Computed values

PtAuRuTi (space group #47), constrained to the TiRuIrPt lattice | BEEF-vdW | calculated band gap 0.00 eV
Ge2N2O (space group I4/mmm) | rSCAN | calculated band gap 0.00 eV
SrO3 (space group Aea2), +4.5% shear strain between [100] and [010] | M11 | calculated band gap 10.19 eV
Au2FeMn3C2 (space group #6) | PBEsol+DMFT | calculated band gap 0.00 eV
Ag2BaSiSe4 (space group #121), (001) in-plane biaxial strain of +0.5% | HSE06 | calculated band gap 1.20 eV [expt.: unstrained Ag2BaSiSe4 (tetragonal, I-42m): band gap = 1.83 eV]
Si4C3Ge (space group #215), biaxially strained by +3% in the (001) plane, cell otherwise fixed | PBEsol+D3(BJ) | calculated band gap 0.00 eV
NaAgIn2Se3Te (space group P1) | DD-PBE0 | calculated band gap 1.61 eV
Cd2Rb2F4BrCl (space group #107), at a pressure of 2 GPa | PBEsol | calculated band gap 2.63 eV